First-principles data

TlAuF4 (space group P4/m) by r2SCAN meta-GGA => magnetic moment 0.0 μB/atom
calcite-type aluminium orthoborate (space group R-3c) by DFT (PBE) => magnetic moment 0.0 μB/atom
Mg2TeS (space group Pbam) by DFT (PBE) => magnetic moment 0.0 μB/atom
Fe4ZrN5 (space group R3m) by r2SCAN meta-GGA => magnetic moment 0.0 μB/atom